Computed values

| Formula | Space group | System | Method | Surface energy per unit area [J/m^2] |
|---|---|---|---|---|
| trigonal SrBeAsH | P3m1 | (11-20) surface plane, 9.9 Å film | r2SCAN+D3(BJ) | 1.01 |